First-principles data

Task: estimate the DFT (r2SCAN) result for Ca$_{2}$La$_{2}$PdPt$_{2}$ (C2/m).
Answer: La 5d orbital occupancy per atom 2.2, DOS-weighted average of E − E$_{F}$ over occupied La 5d states -2.39 eV, La 4f orbital occupancy per atom 0.2, DOS-weighted average of E − E$_{F}$ over occupied La 4f states -2.61 eV, Pd 4d orbital occupancy per atom 9.3 and DOS-weighted average of E − E$_{F}$ over occupied Pd 4d states -3.40 eV

Task: estimate the r2SCAN+U result for BiFeO$_{6}$Sb (P-3).
Answer: Sb 5s orbital occupancy per atom 0.7, occupied Sb 5s band centre relative to the VBM -8.12 eV, Sb 5p orbital occupancy per atom 1.0, occupied Sb 5p band centre relative to the VBM -4.90 eV, O 2p orbital occupancy per atom 5.0 and occupied O 2p band centre relative to the VBM -2.88 eV

Q: What does r2SCAN+U give for CsCrF6 (R-3m)?
A: The Cs 5p orbital occupancy per atom is 6.0, the occupied Cs 5p band centre relative to the VBM is -4.55 eV, the Cr 3d orbital occupancy per atom is 3.6, the occupied Cr 3d band centre relative to the VBM is -4.44 eV, the F 2p orbital occupancy per atom is 5.5 and the occupied F 2p band centre relative to the VBM is -2.82 eV.

Q: What does DFT (r2SCAN) give for CaNi2Sb2 (C2/m)?
A: The Ni 3d orbital occupancy per atom is 9.0, the DOS-weighted average of E − E$_{F}$ over occupied Ni 3d states is -1.90 eV, the Sb 5s orbital occupancy per atom is 1.7, the DOS-weighted average of E − E$_{F}$ over occupied Sb 5s states is -10.17 eV, the Sb 5p orbital occupancy per atom is 3.9 and the DOS-weighted average of E − E$_{F}$ over occupied Sb 5p states is -3.81 eV.

Q: What does DFT (r2SCAN) give for O$_{6}$TeW (P2$_{1}$/c)?
A: The W 5d orbital occupancy per atom is 3.0, the occupied W 5d band centre relative to the VBM is -4.42 eV, the Te 5s orbital occupancy per atom is 0.6, the occupied Te 5s band centre relative to the VBM is -10.04 eV, the Te 5p orbital occupancy per atom is 1.1 and the occupied Te 5p band centre relative to the VBM is -6.07 eV.

Task: estimate the DFT (r2SCAN) result for La$_{3}$Ni$_{4}$Zn$_{7}$ (C2/m).
Answer: La 5d orbital occupancy per atom 2.9, DOS-weighted average of E − E$_{F}$ over occupied La 5d states -2.42 eV, La 4f orbital occupancy per atom 0.2, DOS-weighted average of E − E$_{F}$ over occupied La 4f states -1.52 eV, Ni 3d orbital occupancy per atom 9.0 and DOS-weighted average of E − E$_{F}$ over occupied Ni 3d states -1.68 eV

Q: What does DFT (r2SCAN) give for V2Pd6Cu (Fmmm)?
A: The V 3d orbital occupancy per atom is 3.7, the DOS-weighted average of E − E$_{F}$ over occupied V 3d states is -2.23 eV, the Pd 4d orbital occupancy per atom is 9.3, the DOS-weighted average of E − E$_{F}$ over occupied Pd 4d states is -3.21 eV, the Cu 3d orbital occupancy per atom is 9.7 and the DOS-weighted average of E − E$_{F}$ over occupied Cu 3d states is -2.85 eV.

Task: estimate the DFT (r2SCAN) result for AlInScZr (P4mm).
Answer: In 5p orbital occupancy per atom 2.3, DOS-weighted average of E − E$_{F}$ over occupied In 5p states -2.74 eV, Al 3p orbital occupancy per atom 2.3 and DOS-weighted average of E − E$_{F}$ over occupied Al 3p states -2.52 eV